Simulation summary

According to r2SCAN meta-GGA, Na$_{3}$InO$_{3}$ (Pnma, #62) has a G of 26 GPa and a Young's modulus E of 64 GPa.
According to r2SCAN meta-GGA, Li$_{3}$InSiTeSe$_{4}$ (P2$_{1}$, #4) has a G of 13 GPa and a Young's modulus E of 35 GPa.
According to r2SCAN meta-GGA, PrFe$_{4}$As$_{12}$ (Im-3, #204) has a G of 97 GPa and a Young's modulus E of 229 GPa.
At the r2SCAN meta-GGA level, NiCu$_{6}$Sn$_{2}$ (P3m1, #156) shows a G of 34 GPa and a Young's modulus E of 96 GPa.